Computed values

(210) NbThGe2 surface in Pnma, no. 62 | r2SCAN+rVV10 | surface energy: 1.49 J/m2
(312) Zn5SeS4 surface in I-4, no. 82 | r2SCAN+rVV10 | surface energy: 0.66 J/m2
(0001) HfTe2 surface in P-3m1, no. 164 | vdW-DF3-opt2 | surface energy: 0.20 J/m2
(10-11) CoMn3Nb2 surface in P6_3/mmc, no. 194 | r2SCAN | surface energy: 2.48 J/m2
(112) chalcopyrite BeSiN2 surface in I-42d, no. 122 | r2SCAN | surface energy: 3.39 J/m2
CuAl2-type Ta2Ni in I4/mcm, (101) surface, no spin | r2SCAN | surface energy: 3.00 J/m2
(0001) Sn3AgHf5 surface in P6_3/mcm, no. 193 | r2SCAN+rVV10 (remark: perhaps lowered by a distortion) | surface energy: 1.83 J/m2
(10-17) Sc8CN3 surface in R-3m, no. 166 | r2SCAN | surface energy: 1.99 J/m2
(101) Al3Gd2 surface in Fdd2, no. 43 | r2SCAN | surface energy: 1.33 J/m2
(112) CuAg2PO4 surface in P1, no. 1 | r2SCAN | surface energy: 0.49 J/m2
Sc17VB36 in R-3m, (10-11) surface | r2SCAN | surface energy: 2.92 J/m2
(101) LaNi4As3O12 surface in P1, no. 1 | r2SCAN+U+rVV10 | surface energy: 0.95 J/m2
(311) Sc5Se2 surface in C2/c, no. 15 | r2SCAN | surface energy: 1.05 J/m2
(011) AlNi2Lu2 surface in Immm, no. 71, spin-unpolarized | r2SCAN+rVV10 | surface energy: 1.77 J/m2
(0001) Fe2CaI8 surface in P-3m1, no. 164 | r2SCAN | surface energy: 0.02 J/m2
(103) FeBi2O6 surface in P4_2/mnm, no. 136 | r2SCAN | surface energy: 0.65 J/m2
(111) La3Si surface in P4_2/n, no. 86 | PBEsol | surface energy: 0.97 J/m2
Sr4Zr3TiO12 in I4mm, (100) surface | r2SCAN+rVV10 | surface energy: 1.32 J/m2
(114) Bi3SnPd12 surface in P4/mmm, no. 123 | r2SCAN | surface energy: 0.92 J/m2
HfNi3Ge2 in C2/m, (40-1) surface | r2SCAN | surface energy: 1.75 J/m2
(211) Ga16AsN15 surface in Im-3m, no. 229 | r2SCAN (remark: perhaps lowered by a distortion) | surface energy: 0.78 J/m2
(10-11) Zn16AgSc2 surface in R3m, no. 160 | r2SCAN | surface energy: 1.20 J/m2
RuAl3 in P42/mnm, (111) surface | r2SCAN+rVV10 (remark: may be polar) | surface energy: 1.89 J/m2
(110) VBiSr2O6 surface in Cmc2_1, no. 36 | r2SCAN | surface energy: 0.68 J/m2